Calculated properties

P substituting for S (site 2 of 2) in Sr5S4Se in C2/m (1 in 12) was studied in HSE06, where its computed largest energy gap near the Fermi level equals 1.566 eV, its computed HOMO-LUMO gap equals 1.285 eV and its net magnetic moment of the simulation cell (spin only) equals 1 Bohr magnetons.
Na replacing Fe (Na<sub>Fe</sub>) in rhombohedral BiFeO<sub>3</sub> (1 in 8) was studied in PBEsol, where its substitution energy equals 0.02 eV.
Cu substituting for Ni (next to 4 Mn and 8 Ni) in Mn2Fe2Ni3 in I4mm (16.7% Cu) was studied in PBEsol (remark: doubtful), where its density of states within about 0.4 eV of the Fermi energy equals 1.187 states/eV per atom, its spin polarization near the Fermi level equals 10.01 %, its net magnetic moment of the simulation cell (spin only) equals 9.961 Bohr magnetons and its maximum spin magnetic moment on a single atom equals 2.474 Bohr magnetons.
Within HSE06, a (110) film of NaBa2RuO6 (about 12 Å thick) (remark: doubtful) is found to have a computed band gap of 0.76 eV.
tetragonal InAl<sub>4</sub>P<sub>5</sub> in #82 was studied in r²SCAN+D3(BJ)-ATM, where its formation energy equals -0.66 eV atom⁻¹.
Within r²SCAN, an isolated sheet of orthorhombic PdS<sub>2</sub> (2 layers) is found to have an ionization potential (IP) of 5.32 eV.
The (100) face of tetragonal Au<sub>2</sub>Cu<sub>2</sub>Sn in #127 (10.4 Å film) was studied in LDA, where its density of states within about 0.2 eV of the Fermi energy equals 0.305 states/eV per atom.
Within LDA, cubic MnIr<sub>3</sub> in #221 (remark: doubtful: it includes the strain energy of another functional's geometry) is found to have a formation energy of -0.08 eV atom⁻¹.
tetragonal Ta<sub>3</sub>Pd<sub>7</sub>Au<sub>2</sub> in #139 was studied in r²SCAN, where its density of states within about 0.4 eV of the Fermi energy equals 0.458 states/eV per atom.
Within PBEsol, tetragonal Ti<sub>2</sub>PdSi<sub>2</sub> in #127 is found to have an atomic volume of 14.5 Å³/atom.
The (100) surface of PtB in I4/mmm (3.8 Å film) was studied in r²SCAN+D3(BJ)-ATM+SOC, where its E<sub>surf</sub> equals 2.19 J/m^2.
Within HSE06, Ru replacing Ti (Ru<sub>Ti</sub>) in C54-TiSi<sub>2</sub> (1 in 12) is found to have a density of states within about 0.4 eV of the Fermi energy of 0.229 states/eV per atom.
The (100) surface of ScRh2Si in I4/mmm (8.2 Å film) was studied in r²SCAN+SOC, where its work function equals 3.88 eV.
Within PBEsol, monoclinic Zr<sub>2</sub>Mo<sub>3</sub>Ge<sub>4</sub> in #14 is found to have a min. optical phonon freq. at Γ (imag. as negative) of 80.62 cm⁻¹.
Within LAK, orthorhombic Ti<sub>2</sub>Rh<sub>5</sub>Si in #55 (remark: doubtful: it includes the strain energy of another functional's geometry) is found to have a formation energy of -0.87 eV atom⁻¹.
Within r²SCAN, Hg replacing Ga (Hg<sub>Ga</sub>) (next to 4 As) in orthorhombic In<sub>2</sub>Ga<sub>2</sub>As<sub>3</sub>Sb in #25 (1 in 8) is found to have a lattice parameter a of 4.249 angstrom, a unit-cell parameter b of 8.486 angstrom, a cell length c of 6.060 angstrom, an average of the 4 shortest interatomic distances from the doping site of 2.655 angstrom and a lattice volume change on a per-atom basis of 1.059 %.